First-principles data

Within optB86b-vdW on r2SCAN geometries, Zr migration by the vacancy mechanism in TiAl3 [I4/mmm] (on Al's site, paired with a vacancy of Al) (remark: not checked against measurements; the host rearranges differently round the pair and the lone vacancy) is found to have a solute–vacancy binding energy (positive = attractive) of 0.74 eV.

Iron diffusion by exchange with a vacancy in RuAl [Pm-3m] (substitutional on the Ru site, paired with V_Ru) was studied in DFT-r2SCAN (remark: not checked against measurements), where its solute–vacancy binding energy (positive = attractive) equals 0.07 eV.

Within PBEsol on r2SCAN geometries, silver diffusion by exchange with a vacancy in NiSi [Pnma] (Si-substitutional, in a pair with V_Si, axes chosen so that c > a > b) (remark: not checked against measurements) is found to have a solute–vacancy binding energy (positive = attractive) of 0.00 eV.

Within PBEsol on r2SCAN geometries, rhodium diffusion by exchange with a vacancy in Al3Sc [Pm-3m] (substitutional on the Al site, paired with V_Al) (remark: not checked against measurements) is found to have a solute–vacancy binding energy (positive = attractive) of -0.12 eV.

Platinum diffusion by exchange with a vacancy in WSi2 [I4/mmm] (substitutional on the Si site, paired with V_Si) was studied in DFT-r2SCAN (remark: not checked against measurements; may not be converged with the cell's size), where its solute–vacancy binding energy (positive = attractive) equals -0.08 eV.

Within PBEsol on r2SCAN geometries, rhodium diffusion by exchange with a vacancy in NiAl [Pm-3m] (substitutional on the Al site, paired with V_Al) (remark: not checked against measurements; a lower, disordered structure isn't counted) is found to have a solute–vacancy binding energy (positive = attractive) of 0.31 eV.

Within RPBE on r2SCAN geometries, nickel diffusion by exchange with a vacancy in HfN [Fm-3m] (substitutional on the Hf site, paired with V_Hf) (remark: not checked against measurements) is found to have a solute–vacancy binding energy (positive = attractive) of 0.03 eV.

Ta migration by the vacancy mechanism in Ti2N [P42/mnm] (on Ti's site, paired with a vacancy of Ti) was studied in PBEsol on r2SCAN geometries (remark: not checked against measurements), where its solute–vacancy binding energy (positive = attractive) equals 0.21 eV.

Mo migration by the vacancy mechanism in WC [P-6m2] (on W's site, paired with a vacancy of W) was studied in PBEsol on r2SCAN geometries (remark: not checked against measurements), where its solute–vacancy binding energy (positive = attractive) equals 0.04 eV.